Calculated properties

Crystal  Symmetry  Case  Functional  Mean κ_lat at T = 300 K obtained by solving the phonon Boltzmann equation with r2SCAN force constants [W m-1 K-1]  Smallest principal value of the lattice thermal conductivity tensor at 300 K from r²SCAN with van der Waals interactions [W m-1 K-1]  κL,max/κL,min (r2SCAN+vdW, 300 K)  Mean phonon Γ/ω (r2SCAN+vdW, 300 K) [%]  Fractional contribution of intermode tunnelling to κph at T = 300 K from the phonon Boltzmann equation in r2SCAN [%]
tetragonal Be₃PtTe₄  P4₂/mmc  temperature: 300  Boltzmann equation in r2SCAN+rVV10  23.35  7.93  3.9  0.3  0.67